Crystal  Symmetry  Functional  Remark  net magnetization [μB per atom]
LiNb12C9S6  P-31m  DFT-r2SCAN  -  0.00
VMoO₅  #62  r2SCAN+U  -  0.00
InTaN₂  #129  DFT-r2SCAN  -  0.00
monoclinic GeAs  C2/m  rev-vdW-DF2  -  0.00
Hg3O2F2  P42/mbc  DFT-r2SCAN  -  0.00
Nd₁₁Se₈S₈  #81  DFT-r2SCAN  4f moments left out  0.00
RbAl₂SbTe₂  #115  HSE06+D3  -  0.00
Fe₂PdAu  #99  DFT-r2SCAN  -  1.59
Zn2SeF2  P-4m2  r2SCAN+rVV10  -  0.00
LiTi3CN3  Pm-3m  DFT-r2SCAN  -  0.00
Sr₂ZnO₂Se  #160  DFT-r2SCAN  -  0.00
charge-ordered AlV₂O₄  -  DFT-r2SCAN  the magnetic order is undecided  0.00